Calculated properties

compound & symmetry & system & method & remark & result \\
\hline
trigonal YScCu₂Ga₂(112̄0) surface & P3̄m1 & 6.4 Å film & r2SCAN+D3(BJ)-ATM & - & vacuum work function 4.2 eV \\
Sc2Zr3Ni2 & C2/m & (001) surface, 15.0 Å film & r2SCAN meta-GGA & - & vacuum work function 3.1 eV \\
VCrRuGa & F-43m & - & PBEsol+DMFT & - & largest persistent d-electron local moment in the paramagnet 1.861 μB; max. instantaneous d moment 2.651 μB; quasiparticle mass renormalization 3.050 \\
C15 TiCo₂ & - & - & DFT-LDA & - & theoretical electronic band gap 0.0 eV \\
trigonal magnesium iodide & P3m1 & nanosheet, 4 layers & GAM & - & theoretical E_g (direct) 3.777 eV \\
tetragonal RhIn₆ & P4/mmm & - & v2-sregTM & - & electronic density of states near the Fermi level (within about 0.4 eV) 0.486 states/eV per atom \\
trigonal Rh₂CoAl(112̄0) surface & P3m1 & 4.0 Å film & r2SCAN meta-GGA & - & vacuum work function 4.4 eV \\
monoclinic InGa₃P₃As & Cm & Si_P center (site 2 of 4), 1 in 12 & DFT (PBEsol) & doubtful: it relaxed to a cell whose proportions differ from the given one's by over 8% & substitutional energy 1.6 eV \\
orthorhombic InGa₅As₃Sb₃ & Pmm2 & - & DFT-LDA & - & theoretical E_LUMO − E_HOMO 0.000 eV \\
cubic Mn₃Ge & Pm3̄m & Au_Ge center, 1 in 8 & DFT-LDA & - & electronic density of states near the Fermi level (within about 0.4 eV) 1.269 states/eV per atom; spin polarization near the Fermi level 41.36 %; M_tot per cell 35.15 μB; maximum atom-resolved spin moment 1.575 μB \\
cadmium germanium phosphide chalcopyrite & - & - & TASK & - & median of the energy distribution of optical transitions 4.829 eV \\
rhombohedral Zr₂InN(112̄0) surface & R3̄m & 8.1 Å film & HSE12s & doubtful: it includes the strain energy of another functional's geometry & surface formation energy 1.7 J m-2 \\
PtAg2 & - & (10-11) film, about 11 Å thick ({511} on the underlying cubic axes) & rev-vdW-DF2 & - & electronic density of states near the Fermi level (within about 0.2 eV) 0.392 states/eV per atom \\
rhombohedral MgVN₂(101̄0) surface & R3̄m & 6.7 Å film & mBEEF & - & ionization potential 4.6 eV \\
monoclinic KGaSe₂(001) surface & C2/c & 16.1 Å film & HISS & - & theoretical E_g (direct) 3.805 eV \\
tetragonal Ni₉ZnSb₂ & P4/mmm & Sn_Zn center, 1 in 4 & DFT (PBEsol) & - & electronic density of states near the Fermi level (within about 0.4 eV) 0.754 states/eV per atom; M_tot per cell 0.000 μB; maximum atom-resolved spin moment 0.000 μB \\
TiCo2Se3 & P21/m & sheet, 2 layers & GAM & - & theoretical electronic band gap 0.0 eV \\
RaMnTeO6 & P312 & neutral Ar interstitial, 27-atom cell, from the pure elements & revTPSS & doubtful: it includes the strain energy of another functional's geometry & formation energy E_f 2.3 eV \\
monoclinic MgCd₂STe₂(010) surface & Cm & 11.0 Å film & HISS+SOC & - & ionization potential 6.3 eV \\
TiCo2NiSi2 & Pmn21 & neutral Co vacancy (4-fold site), 24-atom cell & TM & - & electronic density of states near the Fermi level (within about 0.4 eV) 0.709 states/eV per atom \\
monoclinic silver dichromate & C2/m & - & r2SCAN meta-GGA & - & lattice constant a 7.337 angstrom; b-axis lattice constant 9.062 angstrom; unit-cell parameter c 4.884 angstrom \\
rhombohedral Ga₃Al₄P₄As₃ & R3m & S_P center (site 2 of 4), 1 in 12 & r2SCAN meta-GGA & doubtful & M_tot per cell 0.266 μB; maximum atom-resolved spin moment 0.018 μB \\
FeTa2S6 & C2/m & - & r2SCAN+rVV10 & - & electronic density of states near the Fermi level (within about 0.4 eV) 0.185 states/eV per atom; spin polarization near the Fermi level -22.21 %; maximum atom-resolved spin moment 2.465 μB \\
L12 Ag₃In & - & Ti_In center, 1 in 8 & DFT (PBEsol) & - & electronic density of states near the Fermi level (within about 0.4 eV) 0.349 states/eV per atom \\
trigonal KMnVF₆(112̄0) surface & P312 & 10.9 Å film & WC & doubtful: it includes the strain energy of another functional's geometry & surface formation energy 0.5 J m-2 \\
L12 Pd3Sn & Pm-3m & Y substituting for Sn, 1 in 8 & HSE06 hybrid DFT & doubtful: it includes the strain energy of another functional's geometry & substitutional energy -1.6 eV \\
pyrite-type PdN2 & Pa-3 & Al substituting for Pd, 1 in 16 & MACE-MPA-0 (machine-learned potential) & - & substitutional energy -1.8 eV \\
tetragonal MgCu₂GeSe₄(100) surface & I4̄2m & 8.6 Å film & HSE06 hybrid DFT & - & mean nearest-neighbour distance 2.342 angstrom; film thickness measured between the outermost atomic centers 8.766 angstrom; shortest interatomic contact 2.251 angstrom \\
tetragonal NbNi₂Al₃ & P4/mmm & neutral Va_Al center (4-fold site), 24-atom cell, from the pure elements & r2SCAN meta-GGA & - & formation energy E_f 3.0 eV \\
monoclinic Sr₂AuBiO₆ & C2/m & Y_Sr center, 1 in 10 & r2SCAN meta-GGA & - & lattice constant a 11.38 angstrom; b-axis lattice constant 5.604 angstrom; unit-cell parameter c 5.157 angstrom; average distance from the dopant site to its 5 nearest neighbors 2.361 angstrom; ΔV/V (per-atom volumes) -0.085 % \\
orthorhombic ScPtGe & Pnma & neutral Pt_Ge center, 24-atom cell, from the pure elements & HSE06 hybrid DFT & doubtful: it includes the strain energy of another functional's geometry & formation energy E_f 0.7 eV \\
tetragonal WRu₅Si₄ & P4/mmm & - & MACE-MPA-0 (machine-learned potential) & - & K_0 314 GPa \\